Calculations on the aqueous cleavage of the Si-O bond of Si(OSiH3)2Cl-OSiH3 (a cluster model of SiO2) by water (helped by H3PO4) (3 further explicit waters, etchant at 1 mol/L, associative path) with ωB97M-V/C-PCM//B3LYP-D4 (remark: this method missed its lab check; a structure keeps a stray imaginary mode) yield a Gibbs energy of the first intermediate relative to the separated reactants (adduct, 25 °C) of 45.7 kJ/mol.
Calculations on F⁻-mediated splitting of SiF3-SnH3 (SiGeSn model cluster) at its Si–Sn bond under aqueous conditions (3 further explicit waters, etchant at 1 mol/L, associative path) with ωB97M-V/C-PCM//B3LYP-D4 (remark: this method missed its lab check) yield a Gibbs energy of the first intermediate relative to the separated reactants (adduct, 25 °C) of -29.6 kJ/mol, a Gibbs energy of the second transition state relative to the separated reactants (Si-O forms, 25 °C) of -20.8 kJ/mol, a Gibbs energy of the second intermediate relative to the separated reactants (adduct, 25 °C) of -31.1 kJ/mol, a Gibbs energy of the third transition state relative to the separated reactants (Si-Sn breaks, 25 °C) of -19.6 kJ/mol, a Gibbs energy of the third intermediate relative to the separated reactants (with the bond broken and a new group on the center, 25 °C) of -37.1 kJ/mol and a Gibbs energy of the fourth transition state relative to the separated reactants (2 H transfers, 25 °C) of -29.3 kJ/mol.
Calculations on the In(OH)2(H2O)-NH2 + Br2 reaction in water (In–N bond oxidation, cluster model of InN) (3 further explicit waters, etchant at 1 mol/L, multistep oxidation) with PBE0-D3(BJ)/SMD//B3LYP-D4 (remark: this method missed its lab check; includes the metal's uptake of water; the metal may hold too few waters) yield a Gibbs energy of the first intermediate relative to the separated reactants (with the bond whole and no new group other than water on the metal, 25 °C) of -8.7 kJ/mol, a Gibbs energy of the second intermediate relative to the separated reactants (with the bond whole and no new group other than water on the metal after the oxidant has split, 25 °C) of -17.4 kJ/mol, a Gibbs energy of the third transition state relative to the separated reactants (In-Br forms, 25 °C) of 2.3 kJ/mol, a Gibbs energy of the third intermediate relative to the separated reactants (with the bond whole and a new group other than water on the metal after the oxidant has split, 25 °C) of -40.8 kJ/mol, a Gibbs energy of the fourth transition state relative to the separated reactants (In-N breaks, 25 °C) of -15.3 kJ/mol and a Gibbs energy of the product complex relative to the separated reactants (25 °C) of -68.8 kJ/mol.
Calculations on the aqueous cleavage of the Si-O bond of SiF3-OSi(CH3)3 (a cluster model of a silylated oxide or low-k film) by F⁻ (3 further explicit waters, etchant at 1 mol/L, associative path) with r²SCAN-D4/SMD//B3LYP-D4 (remark: this method missed its lab check) yield a Gibbs energy of the first intermediate relative to the separated reactants (adduct, 25 °C) of -14.8 kJ/mol, a Gibbs energy of the second transition state relative to the separated reactants (Si-O forms, 25 °C) of 0.8 kJ/mol, a Gibbs energy of the second intermediate relative to the separated reactants (adduct, 25 °C) of -7.1 kJ/mol, a Gibbs energy of the third transition state relative to the separated reactants (3 H transfers, 25 °C) of 18.1 kJ/mol, a Gibbs energy of the third intermediate relative to the separated reactants (adduct, 25 °C) of 1.6 kJ/mol and a Gibbs energy of the fourth transition state relative to the separated reactants (Si-O breaks, 25 °C) of 9.4 kJ/mol.
With ωB97M-V/SMD//B3LYP-D4, we obtain for the aqueous oxidation of the Si-Si bond of SiH2(OH)-Si(SiH3)3 (a cluster model of silicon) by H2O2 (3 further explicit waters, etchant at 1 mol/L, multistep oxidation) (remark: this method missed its lab check; a structure keeps a stray imaginary mode) a Gibbs energy of the first intermediate relative to the separated reactants (adduct, 25 °C) of 70.8 kJ/mol.